First-principles data

Calculations on Sr₂O(O₂) (No. 141) with HSE06 yield a magnetization M of 0.0 Bohr magnetons per atom. With r²SCAN+rVV10, we obtain for ScSb₂ (No. 129) a magnetization M of 0.0 Bohr magnetons per atom. With r2SCAN, we obtain for Cs₂Ge₄O₉ (No. 176) a magnetization M of 0.0 Bohr magnetons per atom. With r2SCAN, we obtain for La₃Ag₄Zn₂As₆ (No. 157) a magnetization M of 0.0 Bohr magnetons per atom. With r²SCAN+rVV10, we obtain for AgMgZnAlTe4 (I-4) a magnetization M of 0.0 Bohr magnetons per atom. With r2SCAN, we obtain for CoSn-type RhPb a magnetization M of 0.0 Bohr magnetons per atom. Calculations on Nb₂S₃ (No. 62) with r2SCAN yield a magnetization M of 0.0 Bohr magnetons per atom. With r2SCAN, we obtain for SrCaU₂O₈ (No. 12) a magnetization M of 0.0 Bohr magnetons per atom. Calculations on NbMo2O8 (Cm) with r²SCAN+rVV10 yield a magnetization M of 0.0 Bohr magnetons per atom. Calculations on TlAgW₂O₈ (No. 13) with HSE06 yield a magnetization M of 0.0 Bohr magnetons per atom. With r2SCAN, we obtain for La₂Be₂₉Si₄ (No. 150) a magnetization M of 0.0 Bohr magnetons per atom. With HSE06, we obtain for Ca₃Mg₂₁Mn₄O₃₂ (No. 65) a magnetization M of 0.0 Bohr magnetons per atom.